Computed values

With scalar-relativistic r2SCAN, we obtain for the Ni + Hg system (two neutral atoms in free space) (lowest unrestricted SCF solution located) a ⟨S²⟩ value at R = 2.4 Å of 2.01. With scalar-relativistic r2SCAN, we obtain for an isolated pair of neutral Ru and Lu atoms (lowest electronic state found, spin-unrestricted) a ⟨S²⟩ value at R = 0.8 Å of 0.76, a ⟨S²⟩ value at R = 0.9 Å of 0.75, a ⟨S²⟩ value at R = 1 Å of 0.75, a ⟨S²⟩ value at R = 1.1 Å of 0.76, a ⟨S²⟩ value at R = 1.2 Å of 0.76 and a ⟨S²⟩ value at R = 1.3 Å of 0.76. With scalar-relativistic r2SCAN, we obtain for the Cs + Tl system (two neutral atoms in free space) (lowest unrestricted SCF solution located) a ⟨S²⟩ value at R = 1.5 Å of 2.01, a ⟨S²⟩ value at R = 1.6 Å of 2.01, a ⟨S²⟩ value at R = 1.8 Å of 2.01, a ⟨S²⟩ value at R = 2 Å of 2.01, a ⟨S²⟩ value at R = 2.2 Å of 2.01 and a ⟨S²⟩ value at R = 2.4 Å of 2.01. Calculations on the O + Rh system (two neutral atoms in free space) (lowest unrestricted SCF solution located) with scalar-relativistic r2SCAN yield a ⟨S²⟩ value at R = 0.15 Å of 3.77, a ⟨S²⟩ value at R = 0.2 Å of 3.75, a ⟨S²⟩ value at R = 0.25 Å of 3.75, a ⟨S²⟩ value at R = 0.3 Å of 3.75, a ⟨S²⟩ value at R = 0.35 Å of 3.75 and a ⟨S²⟩ value at R = 0.4 Å of 3.76. Calculations on the Cl + Cd system (two neutral atoms in free space) (lowest unrestricted SCF solution located) with scalar-relativistic r2SCAN yield a ⟨S²⟩ value at R = 2.2 Å of 0.75. Calculations on an isolated pair of neutral Cl and Co atoms (lowest electronic state found, spin-unrestricted) with scalar-relativistic r2SCAN yield a ⟨S²⟩ value at R = 1.8 Å of 2.01. With scalar-relativistic r2SCAN, we obtain for an isolated pair of neutral As and Mo atoms (lowest electronic state found, spin-unrestricted) a ⟨S²⟩ value at R = 1.3 Å of 3.76, a ⟨S²⟩ value at R = 1.4 Å of 3.77, a ⟨S²⟩ value at R = 1.5 Å of 3.77, a ⟨S²⟩ value at R = 1.6 Å of 3.78, a ⟨S²⟩ value at R = 1.8 Å of 3.82 and a ⟨S²⟩ value at R = 2 Å of 3.95. With scalar-relativistic r2SCAN, we obtain for an isolated pair of neutral Li and Hf atoms (lowest electronic state found, spin-unrestricted) a ⟨S²⟩ value at R = 0.4 Å of 3.77, a ⟨S²⟩ value at R = 0.45 Å of 3.77, a ⟨S²⟩ value at R = 0.5 Å of 0.84, a ⟨S²⟩ value at R = 0.6 Å of 0.79, a ⟨S²⟩ value at R = 0.7 Å of 0.78 and a ⟨S²⟩ value at R = 0.8 Å of 0.78. Calculations on the P + Sr system (two neutral atoms in free space) (lowest unrestricted SCF solution located) with scalar-relativistic r2SCAN yield a ⟨S²⟩ value at R = 1.8 Å of 0.76, a ⟨S²⟩ value at R = 2 Å of 0.76, a ⟨S²⟩ value at R = 2.2 Å of 0.76 and a ⟨S²⟩ value at R = 2.4 Å of 0.87. With scalar-relativistic r2SCAN, we obtain for the Cl + Ga system (two neutral atoms in free space) (lowest unrestricted SCF solution located) a ⟨S²⟩ value at R = 0.2 Å of 2.01, a ⟨S²⟩ value at R = 0.25 Å of 0.00, a ⟨S²⟩ value at R = 0.3 Å of 0.00, a ⟨S²⟩ value at R = 0.35 Å of 0.00, a ⟨S²⟩ value at R = 0.4 Å of 2.02 and a ⟨S²⟩ value at R = 0.45 Å of 2.01. With scalar-relativistic r2SCAN, we obtain for the Si + Ir system (two neutral atoms in free space) (lowest unrestricted SCF solution located) a ⟨S²⟩ value at R = 2 Å of 0.78. Calculations on the Mn + Pd system (two neutral atoms in free space) (lowest unrestricted SCF solution located) with scalar-relativistic r2SCAN yield a ⟨S²⟩ value at R = 1.2 Å of 0.76, a ⟨S²⟩ value at R = 1.3 Å of 0.76, a ⟨S²⟩ value at R = 1.4 Å of 8.78, a ⟨S²⟩ value at R = 1.5 Å of 8.79, a ⟨S²⟩ value at R = 1.6 Å of 8.81 and a ⟨S²⟩ value at R = 1.8 Å of 8.84. Calculations on the C + Te system (two neutral atoms in free space) (lowest unrestricted SCF solution located) with scalar-relativistic r2SCAN yield a ⟨S²⟩ value at R = 1.6 Å of 0.00 and a ⟨S²⟩ value at R = 1.8 Å of 0.00. Calculations on the Fe + Se system (two neutral atoms in free space) (lowest unrestricted SCF solution located) with scalar-relativistic r2SCAN yield a ⟨S²⟩ value at R = 2 Å of 6.05. With scalar-relativistic r2SCAN, we obtain for the Br + Pd system (two neutral atoms in free space) (lowest unrestricted SCF solution located) a ⟨S²⟩ value at R = 0.7 Å of 0.75, a ⟨S²⟩ value at R = 0.8 Å of 0.75, a ⟨S²⟩ value at R = 0.9 Å of 0.75, a ⟨S²⟩ value at R = 1 Å of 0.76, a ⟨S²⟩ value at R = 1.1 Å of 0.76 and a ⟨S²⟩ value at R = 1.2 Å of 0.75. Calculations on the Sc + Te system (two neutral atoms in free space) (lowest unrestricted SCF solution located) with scalar-relativistic r2SCAN yield a ⟨S²⟩ value at R = 0.25 Å of 0.79, a ⟨S²⟩ value at R = 0.3 Å of 1.76, a ⟨S²⟩ value at R = 0.35 Å of 0.76, a ⟨S²⟩ value at R = 0.4 Å of 0.76, a ⟨S²⟩ value at R = 0.45 Å of 0.76 and a ⟨S²⟩ value at R = 0.5 Å of 0.76. With scalar-relativistic r2SCAN, we obtain for the Sr + Ba system (two neutral atoms in free space) (lowest unrestricted SCF solution located) a ⟨S²⟩ value at R = 1.4 Å of 6.01, a ⟨S²⟩ value at R = 1.5 Å of 1.00, a ⟨S²⟩ value at R = 1.6 Å of 1.00, a ⟨S²⟩ value at R = 1.8 Å of 2.10, a ⟨S²⟩ value at R = 2 Å of 2.01 and a ⟨S²⟩ value at R = 2.2 Å of 2.02. Calculations on an isolated pair of neutral V and Ir atoms (lowest electronic state found, spin-unrestricted) with scalar-relativistic r2SCAN yield a ⟨S²⟩ value at R = 1.3 Å of 2.00, a ⟨S²⟩ value at R = 1.4 Å of 2.01, a ⟨S²⟩ value at R = 1.5 Å of 2.01, a ⟨S²⟩ value at R = 1.6 Å of 2.02 and a ⟨S²⟩ value at R = 1.8 Å of 2.07. Calculations on an isolated pair of neutral Mg and Xe atoms (lowest electronic state found, spin-unrestricted) with scalar-relativistic r2SCAN yield a ⟨S²⟩ value at R = 1.8 Å of 0.00, a ⟨S²⟩ value at R = 2 Å of 0.00, a ⟨S²⟩ value at R = 2.2 Å of 0.00, a ⟨S²⟩ value at R = 2.4 Å of 0.00, a ⟨S²⟩ value at R = 2.6 Å of 0.00 and a ⟨S²⟩ value at R = 2.8 Å of 0.00. Calculations on the N + Ne system (two neutral atoms in free space) (lowest unrestricted SCF solution located) with scalar-relativistic r2SCAN yield a ⟨S²⟩ value at R = 2.2 Å of 3.75, a ⟨S²⟩ value at R = 2.4 Å of 3.75 and a ⟨S²⟩ value at R = 2.6 Å of 3.75. Calculations on the Cr + Rh system (two neutral atoms in free space) (lowest unrestricted SCF solution located) with scalar-relativistic r2SCAN yield a ⟨S²⟩ value at R = 2 Å of 4.46. With scalar-relativistic r2SCAN, we obtain for the Sc + Sn system (two neutral atoms in free space) (lowest unrestricted SCF solution located) a ⟨S²⟩ value at R = 0.25 Å of 1.37, a ⟨S²⟩ value at R = 0.3 Å of 0.75, a ⟨S²⟩ value at R = 0.35 Å of 3.75, a ⟨S²⟩ value at R = 0.4 Å of 3.76, a ⟨S²⟩ value at R = 0.45 Å of 3.76 and a ⟨S²⟩ value at R = 0.5 Å of 3.76. Calculations on the Zn + Hf system (two neutral atoms in free space) (lowest unrestricted SCF solution located) with scalar-relativistic r2SCAN yield a ⟨S²⟩ value at R = 0.35 Å of 2.38, a ⟨S²⟩ value at R = 0.4 Å of 2.05, a ⟨S²⟩ value at R = 0.45 Å of 2.01, a ⟨S²⟩ value at R = 0.5 Å of 2.01, a ⟨S²⟩ value at R = 0.6 Å of 6.01 and a ⟨S²⟩ value at R = 0.7 Å of 6.02. With scalar-relativistic r2SCAN, we obtain for the Co + W system (two neutral atoms in free space) (lowest unrestricted SCF solution located) a ⟨S²⟩ value at R = 0.3 Å of 3.76, a ⟨S²⟩ value at R = 0.35 Å of 3.76, a ⟨S²⟩ value at R = 0.4 Å of 0.76, a ⟨S²⟩ value at R = 0.45 Å of 3.76, a ⟨S²⟩ value at R = 0.5 Å of 3.76 and a ⟨S²⟩ value at R = 0.6 Å of 8.75.